Calculated properties

monolayer MoS2 stacked on monolayer MoSe2 by HSE06 with r²SCAN's spin-orbit shift → calculated lower sheet's gap 1.79 eV, calculated upper sheet's gap 2.07 eV
NaNO3(0001) deposited on MoSe2(0001) by r²SCAN+rVV10 with HSE06 band edges → valence offset (film less substrate) -2.40 eV, conduction offset (film less substrate) 1.33 eV
BeS(100) on a cubic ZnS(100) substrate, fit 2 by r²SCAN+rVV10 → work of separation 1.46 J/m², shortest distance across 2.04 Å, interface dipole 0.0963 eV
P213 FeSi(110) on F-43m AlP(110) by r²SCAN+rVV10 → work of separation 2.09 J/m², shortest distance across 2.26 Å, interface dipole 0.874 eV
P63/mmc Hf(0001) on Pm-3m LaMg(100), fit 4 by r²SCAN+rVV10 → work of separation 2.35 J/m², shortest distance across 2.99 Å, contact potential 2.12 eV
cubic ZnS(100) deposited on Ca2ZnN2(001) by r²SCAN+rVV10 with HSE06 band edges → valence offset (film less substrate) -1.36 eV, conduction offset (film less substrate) 0.448 eV
Pm-3m RuAl(110) on P63/mmc SrAgP(0001), fit 3 by r²SCAN+rVV10 (remark: this method failed a lab check: work of separation) → work of separation 2.51 J/m²
P63mc AlN(10-10) on P2/c ScTaO4(110), fit 2 by r²SCAN+rVV10 with HSE06 band edges → valence offset (film less substrate) 1.06 eV, conduction offset (film less substrate) 0.916 eV
F-43m InP(110) on R-3m Ba3Nb2O8(01-12) by r²SCAN+rVV10 → work of separation 0.994 J/m², shortest distance across 2.20 Å, interface dipole 1.69 eV
ZnSe(001) contacted by Yb by r²SCAN with HSE06 band edges (remark: this method failed a lab check: a barrier's change between two contacts on one III–V crystal; this method failed a lab check: a barrier's change between two nitrides or other such compounds on Si or Ge) → electron barrier -0.129 eV, hole barrier 2.42 eV
PtCoO2(0001) on a CaZnF4(112) substrate by r²SCAN+rVV10 → shortest distance across 2.01 Å, interface dipole 0.409 eV
P-3m1 Ba5Nb4O15(0001) on P41212 SiO2(101) by r²SCAN+rVV10 with HSE06 band edges → valence offset (film less substrate) 3.68 eV, conduction offset (film less substrate) 0.229 eV